Formula & Case & Theory & Remark & Result \\
\hline
amorphous Si3N4 surface with 4.3 NH2 nm⁻² and 4.3 NH nm⁻² & reaction N-H* + SiMe2Cl2 → N-SiMe2Cl* + HCl (SiMe2Cl2 = dichlorodimethylsilane), 1.16 nm² periodic slab model & HSE06-D3(BJ)//r2SCAN+rVV10 & not checked against measurements; its edge-sharing tetrahedra may be unusually reactive; one patch of a glass that a learned potential made; other bonds change too; the adsorbed by-product has given its proton to another atom; the slab has a lower form & ΔE, separated reactants → adsorbed products -1.50 eV; desorption energy of the gaseous by-product 1.12 eV \\
reaction Rh(acac)(CO)2* → Rh(acac)(CO)* + CO* on Al/Rh-terminated RhAl(110) & acac: acetylacetonate & rev-vdW-DF2 & this method puts whole depositions too far uphill & surface reaction energy ΔE, each adsorbate in its own cell -0.64 eV \\